First-principles data

Compound, System, Functional, Remark, Electronic contribution to the permittivity along a, ε^∞_bb, Optical-frequency dielectric constant for E ∥ c
perovskite-type BaZrO₃ co-doped on the Zr sublattice with 1 Ga and 1 Nb per 8 formula units, "lowest arrangement found, stress-free, space group C2/m, pseudocubic axes a ≤ b ≤ c", PBEsol on r2SCAN+rVV10 geometries, this method missed its lab check; its symmetry isn't settled, 5.02, 5.02, 5.02